Computed values

a free-standing (011) film of 8 cation layers cut from monoclinic (P21/c) HfO2, at -3% biaxial strain, bare
functional: r²SCAN+rVV10
remark: not checked against measurements; the k-mesh can miss a band edge
energy from the valence band maximum to the vacuum level (average of both surfaces): 7.32 eV
E_ea averaged over the two sides: 2.69 eV
calculated VBM–CBM gap (counting any surface states): 4.64 eV

substrate-free Hf0.5Zr0.5O2 film 6 cation layers thick, cut parallel to the (010) plane of the monoclinic P21/c crystal, alternating Hf and Zr planes, 2 O replaced by NH per 27 Å² cell on each surface
functional: HSE06 on r²SCAN+rVV10 geometries
remark: this method missed its lab check; sensitive to the arrangement of H; the k-mesh can miss a band edge
bulk-referenced ionization potential (average of the two surfaces): 6.47 eV

a free-standing (100) film of 6 cation layers cut from θ (C2/m) Al2O3, indexed on a 11.8 × 2.9 × 5.6 Å cell, at -2% biaxial strain, bare
functional: r²SCAN+rVV10
remark: not checked against measurements; the k-mesh can miss a band edge
energy from the valence band maximum to the vacuum level (average of both surfaces): 7.24 eV
E_ea averaged over the two sides: 1.77 eV
calculated VBM–CBM gap (counting any surface states): 5.46 eV

a free-standing (101) film of 5 cation layers cut from tetragonal (P42/nmc) ZrO2, indexed on a 3.6 × 3.6 × 5.2 Å cell, with 2 × (O replaced by NH) on each face per 45 Å² cell
functional: one-shot HSE06 on r²SCAN+rVV10 orbitals and geometries
remark: not checked against measurements; sensitive to the arrangement of H; the k-mesh can miss a band edge
energy from the valence band maximum to the vacuum level (average of both surfaces): 6.08 eV
E_ea averaged over the two sides: 1.54 eV
calculated VBM–CBM gap (counting any surface states): 4.55 eV

a free-standing (100) film of 4 cation layers cut from rock salt (Fm-3m) AlN, bare
functional: r²SCAN+rVV10
remark: not checked against measurements; the k-mesh can miss a band edge
energy from the valence band maximum to the vacuum level (average of both surfaces): 5.00 eV
E_ea averaged over the two sides: 1.22 eV
calculated VBM–CBM gap (counting any surface states): 3.77 eV

free-standing (100)-cut membrane of rutile-structured TiO2 (P42/mnm) comprising 6 cationic layers, 3 adsorbed HF per face in a 2×2 cell (54 Å²)
functional: one-shot HSE06 on r²SCAN+rVV10 orbitals and geometries
remark: not checked against measurements; sensitive to the arrangement of H; the k-mesh can miss a band edge
energy from the valence band maximum to the vacuum level (average of both surfaces): 8.50 eV

free-standing GeO2(001) (α-PbO2-type parent phase, Pbcn, No. 60, thickness of 4 cation layers), pristine surface, indexed using lattice parameters 4.3, 5.3 and 4.8 Å
functional: r²SCAN+rVV10
remark: the same calculation in HSE06 missed its lab check; it may have no barrier to the lower form; only metastable; the k-mesh can miss a band edge
bulk-referenced ionization potential (average of the two surfaces): 8.69 eV

freestanding 6-cation-layer (-201) slab cleaved from bulk C2/m β-Ga2O3, pristine surface, indexed using lattice parameters 12.2, 3.0 and 5.8 Å
functional: one-shot HSE06 on r²SCAN+rVV10 orbitals and geometries
remark: this method missed its lab check; the k-mesh can miss a band edge
bulk-referenced ionization potential (average of the two surfaces): 9.17 eV